Simulation summary

Formula  Space group  System  Functional  Remark  Result
CrCoPt2  I4/mmm  (100) face, film thickness 3.7 Å  PBEsol  not the ground state  surface energy σ 2.64 J m-2
TaNb6Mo2  C2/m  (100) face, film thickness 19.5 Å  r2SCAN  -  density of states N(E) averaged over approximately EF ± 0.2 eV 1.009 states/eV per atom
Nb3Ru  Immm  -  r2SCAN  -  a-axis length 3.221 Å; b-axis length 4.540 Å; length of lattice vector c 9.177 Å; ρ_calc 9.398 g/cm3; average distance from each atom to its closest neighbor 2.778 Å; closest atom–atom distance 2.776 Å
ordered AcLa2O4I0.5Br0.5  I4/mmm  -  PBEsol  -  ΔEf -3.31 eV/atom